Simulation summary

trirutile-type MgBi2O6(001) surface (film thickness 4.9 Å) was studied in HISS+SOC, where its ionization potential equals 8.54 eV. Within r2SCAN, scheelite-type lutetium orthovanadate(101) surface (film thickness 4.5 Å) is found to have an ionization potential of 7.40 eV. Zn5S4Te(100) surface (I-4) (film thickness 13.0 Å) was studied in HISS, where its ionization potential equals 6.62 eV. A two-dimensional crystal of HfZr2TiS8 (Pm) (1 monolayer) was studied in r²SCAN+rVV10, where its ionization potential equals 6.57 eV. CaHSBr(11-20) surface (P63mc) (film thickness 10.8 Å) was studied in r²SCAN+SOC, where its ionization potential equals 6.38 eV. Sr2MgSb2(100) surface (Cmc21) (film thickness 4.7 Å) was studied in HSE06, where its ionization potential equals 3.98 eV. A two-dimensional crystal of GeRhTe3 (R-3) (1 monolayer) was studied in HSE06+D3, where its ionization potential equals 5.16 eV. Within rMS-RPBEl, Pb2SnS3(010) surface (Pmmn) (film thickness 18.6 Å) is found to have an ionization potential of 4.07 eV.